With PBEsol, we obtain for SrRh2GeAs in No. 107 a volume of 18.6 Å³/atom.